With r2SCAN+rVV10, we obtain for the reaction C2H2(g) → C2H2* (addition to dangling bonds; one C atom bonds to each site) at neighbouring atoms of two dimers in one row (bare Si and bare Si) on 2×1 reconstruction of the clean Si(001) surface (2.36 nm² cell) (remark: not checked against measurements) an E$_{ads}$ before reaction (negative = bound) of -0.73 eV.